Simulation summary

## ordered Mg0.2Cd0.4Zn0.4O (space group R3m, No. 160)
HSE06 results
volume: 13.6 A^3/atom

## ordered Cs1.5Rb0.5LiP (space group Pm, No. 6), +1.5% axial strain in the [100] direction
AM05 results
calculated direct band gap: 0.945 eV

## MgRuGa (space group Pmmm), +1.6% biaxial strain in the (100) plane
MACE-MPA-0 (machine-learned potential) results
wavenumber of the lowest-lying optical phonon at the Brillouin zone centre (negative if imaginary): 137.3 1/cm

## Ni2GeO4 (space group Fd-3m), +2% biaxial strain in the (001) plane, other dimensions held
mTASK results
largest local magnetic moment (spin contribution): 1.741 Bohr magnetons
measured: unstrained Ni2GeO4 (cubic, Fd-3m): ordered moment 2.2 μB (for Ni, 4.2 K)

## WSi5C6 (space group P3m1)
HSE06 results
heat of formation: -0.07 eV atom⁻¹

## Pt4TiGa3Ge4 (space group P-43m, No. 215)
HSE06 results
volume: 17.6 A^3/atom

## Sr2PdO4 (space group Cmmm, No. 65)
SevenNet-l3i5 (machine-learned potential) results
GH: 41.47 GPa
Young's modulus (Voigt–Reuss–Hill average): 106.8 GPa
ν_VRH: 0.288
polycrystalline longitudinal sound velocity: 5.420 km/s
vt (polycrystal): 2.959 km/s
Debye temperature from elastic wave velocities: 379.8 K

## ordered Ga0.6Al0.4P0.6Sb0.4 (space group R3m, No. 160)
PET-OMAD-S (machine-learned potential) results
bulk elastic modulus: 65 GPa

## Pt2ZnAl (space group P4/mmm)
HSE06 results
density of states within about 0.4 eV of the Fermi energy: 0.202 states/eV per atom
maximum zone-centre phonon frequency ω_max of the modelled cell: 308.6 1/cm

## Ba2Zn2Sb2O (space group P63/mmc, No. 194)
PBEsol results
remark: doubtful: two programs disagree under PBEsol
static relative permittivity: 21.0

## BAl3P2As2 (space group Pmm2)
r²SCAN results
directionally averaged hole effective mass (harmonic mean): 0.316 m₀

## TlAlS2 (space group I-4m2, No. 119)
PBEsol results
heat of formation: -0.82 eV atom⁻¹

## MgCd2SeSTe (space group Cm, No. 8), +3% (001) biaxial strain, out-of-plane dimension fixed
r²SCAN results
wavenumber of the lowest-lying optical phonon at the Brillouin zone centre (negative if imaginary): 50.78 1/cm

## Ti4CoCu3 (space group P4mm, No. 99)
r²SCAN results
remark: without LO-TO splitting
top zone-centre optical mode: 302 1/cm

## TiWSi (space group P4/nmm, No. 129), cell parameters taken from TiVSi
PBEsol results
remark: without LO-TO splitting
top zone-centre optical mode: 432 1/cm

## BaLaCuSe3 (space group Cmcm)
r2SCAN+D3(BJ) results
volume: 27.5 A^3/atom

## CoAg7 (space group Fmmm, No. 69)
EAM (force field) results
volume: 16.4 A^3/atom

## SnPo (space group F-43m, No. 216)
PBEsol results
density of states within about 0.2 eV of the Fermi energy: 0.366 states/eV per atom
average band velocity magnitude at EF: 4.620 10⁵ m/s
elastic modulus C11: 22.81 GPa
elastic modulus C12: 26.16 GPa
elastic modulus C44: -11.43 GPa

## Sc3AuO6 (space group P-1, No. 2)
r2SCAN+D3(BJ) results
remark: doubtful: it includes the strain energy of another functional's geometry
heat of formation: -2.97 eV atom⁻¹

## Ba2Br5 (space group Ibam, No. 72)
HSE06 results
density of states within about 0.4 eV of the Fermi energy: 0.163 states/eV per atom

## CaLuZn (space group I4mm, No. 107)
HSE06 results
calculated bandgap energy: 0.00 eV

## Ti2GaSn (space group I-4m2, No. 119)
r²SCAN results
room-temperature resistivity: 29.4 μΩ·cm

## Ga2S2Te (space group I41md, No. 109)
r²SCAN results
volume: 26.1 A^3/atom

## tetragonal SiS2 (space group I-42d)
PET-OMAD-S (machine-learned potential) results
heat of formation: -0.66 eV atom⁻¹
measured: SiS2 (Ibam): formation enthalpy -0.8658 eV/atom (298 K)